formula	symmetry	method	electron effective mass [m_e]
YTaN2O	Pmc21	r²SCAN+rVV10	0.59
Sn5GeSe12	C2	DFT (r2SCAN)	0.25
Al2Cu2STe3	C2	DFT (LDA)	0.18
Na2Li2ZrO4 (sodium lithium zirconium oxide)	C2/m	DFT (PBEsol)	0.60